Simulation summary

The (001) surface of potassium manganese sulfide KMnS$_2$ (C2/c) (7.3 Å film) was studied in SevenNet-0 (machine-learned potential), where its surface energy σ equals 0.5 J m-2.
Within vdW-DF-C09, silicon replacing phosphorus in Y$_2$PF$_3$ (Cmmm) (1 in 4) is found to have a calculated widest band gap in the vicinity of the Fermi level of 0.458 eV and a calculated gap between the highest occupied and lowest unoccupied levels of 0.458 eV.